1. HfFeMnGe2 (I-4m2, tetragonal): PET-OMat-S (machine-learned potential) GH 27.90 GPa, E_VRH 78.57 GPa, elastic tensor component C11 159.3 GPa, elastic tensor component C12 158.6 GPa, elastic tensor component C13 105.9 GPa, elastic tensor component C33 219.6 GPa
2. Ca4CdPb2 (R-3m): PET-MAD-S 1.6 (machine-learned potential) mean atomic volume 31.9 Å³ per atom
3. C10F8 (P21/c), at 1 GPa: revPBE0 calculated minimum direct band gap 4.734 eV
4. Pb2PtLaSi (I4mm, tetragonal): rev-vdW-DF2 calculated E_gap 0.00 eV
5. WTa3 (Immm, orthorhombic): DFT-PBEsol shear sound speed (polycrystalline) 2.126 km/s, Debye temperature from elastic wave velocities 276.1 K
6. PbGaPt2Mg4 (P-6m2, hexagonal): DFT-HSE06 N(E) within ~0.2 eV of EF 0.163 states/eV per atom
7. In4AuAg (Amm2, orthorhombic): DFT-PBEsol calculated E_gap 0.00 eV
8. NbBiO4 (Cmc21, orthorhombic), -2% [100] uniaxial strain: DFT-HSE06 lattice constant a 3.814 Å, b-axis length 15.29 Å, unit cell dimension c 5.728 Å, density ρ 7.275 g/cc, mean nearest-neighbour distance 1.997 Å, shortest Bi–neighbor distance in the first coordination shell 2.236 Å; vs experiment: unstrained NbBiO4 (phase not stated): density 7.297 g/cm³ (from XRD lattice parameters)
9. Ni2CoW (I4/mmm, tetragonal): DFT-HSE06 calculated E_gap 0.00 eV
10. Mg3BeS4 (I-42m, tetragonal): DFT-PBEsol formation energy per atom -1.30 eV atom⁻¹
11. HfS3 (P21/m, monoclinic), +3% [100] uniaxial strain: DFT (LDA) mean atomic volume 19.2 Å³ per atom
12. CaCu3Si2 (P63/mmc): vdW-DF-cx calculated E_gap 0.00 eV